Computed values

compound	symmetry	functional	E<sub>mix</sub> (ref. In<sub>3</sub>Al<sub>2</sub>PAs<sub>4</sub> and In<sub>3</sub>Ga<sub>2</sub>PAs<sub>4</sub>, both Imm2) [meV atom⁻¹]
In3AlGaPAs4	C2	HSE	0.893
In<sub>6</sub>AlGa<sub>3</sub>P<sub>2</sub>As<sub>8</sub>	C2, monoclinic	HSE	2.038